adsorbed NiCl on NiAl(110) (mixed Al/Ni termination, Cl precoverage 7.5 nm⁻²), 0.94 nm² cell | rev-vdW-DF2 | nearest-neighbor distance from adsorbate Ni to surface Ni 2.27 Å | shortest interfacial Ni–Al bond, adsorbate Ni to surface Al 2.32 Å | adsorbate Ni–Cl bond length 2.07 Å